Computed values

the study of adsorption in HSE06 (starting from r2SCAN's structures) gives the (0001) surface of Nb4GaGeC2 [P-6m2] an E_ads(O) from HSE06 of -2.631 eV.
r²SCAN gives the (101) surface of Al2 As4 Sr3 [C2/c] an IP of 4.00 eV.